Task: estimate the r²SCAN result for Hf substituting for Nb in NbW4Mo [Amm2] (1 in 6).
Answer: a 4.520 Å, length of lattice vector b 3.185 Å, c-axis lattice parameter 13.51 Å, average nearest-neighbor distance at the 8-coordinate dopant site 2.801 Å and change in average atomic volume 0.356 %